formula, symmetry, system, method, remark, result
Nb, "Im-3m, #229", "vacancy-mediated Hf diffusion, on the Nb sublattice, in a pair with one Nb vacancy", optB86b-vdW on r²SCAN geometries, not checked against measurements, migration barrier (in all three dimensions) 0.64 eV; top of the highest hop in which the guest moves (above the lowest guest-vacancy pair) 0.40 eV; solute-vacancy binding energy (positive if they attract) 0.34 eV
TiSi, Pnma, "cleavage on the (011) plane, FeB-type structure, axes b < c < a, cut between atomic planes 0.62 Å apart, with Si outermost on both sides", r²SCAN, -, density of broken bonds 34.9 per nm²; longitudinal elastic stiffness along the plane's normal 288 GPa
polar orthorhombic (Pca21) ZrO2 with Mg on 6.25% of the cation sites and compensating vacancies on 3.12% of the O sites, -, "(111) film at 0% biaxial strain, one quasi-random Zr30Mg2O62 cell, uniform polarization reversal with the polar and spacer layers swapping roles", HSE06 on r²SCAN+rVV10 geometries, not checked against measurements, switching barrier 29.9 meV per formula unit
2×1-reconstructed Si(100) slab with both atoms of every dimer singly F-terminated, -, "C atom (in C5H2F6O2; bonded to 3 F and C; C-F 1.33 to 1.36 Å, C-C 1.54 Å) of reacted hexafluoroacetylacetone (enol) (inserted into a surface Si-Si bond), adsorption density 0.85 nm⁻²", PBEsol ΔSCF on r²SCAN+rVV10 geometries, not checked against measurements; other products may be lower, "core-level C 1s binding-energy shift (relative to C bonded to 3 F and C in gaseous Hhfac, 1.34, 1.34, 1.34 and 1.52 Å from its heavy neighbours) -1.35 eV"
HfZrO4, "Pc, #7", "substitutional Co on the Hf site, polar orthorhombic phase, Hf and Zr in alternate (001) planes, charge +1, spin 1, about C1 symmetry, nucleus: Zr with 7 O at 2.08 to 2.29 Å, 3.63 Å from the atom with the most spin", HSE06, "hardly checked against measurements for such a metal; a lower, rearranged state exists; the ground state is unsure; the isotropic part is numerically unsure by about 3 MHz; the isotropic part lacks core polarization", isotropic ⁹¹Zr hyperfine coupling a -2.41 MHz
Ge(100)-(2×1)-H phase with all dimers doubly occupied as H–Ge–Ge–H, -, "band of the rock of CH3 bonded to C (mixed with the rock of CH3 bonded to N; C-C stretch of CH3 bonded to C; the highest in wavenumber of 3 such; 2 modes per cell) at the reacting site after the step Ge-H* + Hf(NEtMe)4 → Ge-Hf(NEtMe)3* + HNEtMe, 1.3 nm² surface cell", PBEsol, not checked against measurements; the product may have lower forms, "infrared intensity (per cell, field normal to the surface) 0.3 km/mol"
monoclinic HfO2, P21/c, "Sc on Hf's site next to W on Hf's site, charge 0, spin 1/2, about C1 symmetry, nucleus: W with 7 O at 1.90 to 2.22 Å, part of the defect and with the most spin", PBEsol on HSE06 geometries, -, net spin on the atom (in its Voronoi cell) 0.693 electrons
reaction Ru(cod)(CO)3* → Ru(cod)(CO)2* + CO* on Ru(0001) precovered with 7.5 O per nm², -, "1.59 nm² cell, cod: 1,5-cyclooctadiene", optB88-vdW//rev-vdW-DF2, "the same calculation in rev-vdW-DF2 missed its lab check on clean surfaces' barriers; the barrier may be far too high, as the path may not begin at the reactant's lowest pose; the clean surface's value is doubtful", "energy of the transition state less that on the clean surface, both relative to the gas 1.50 eV"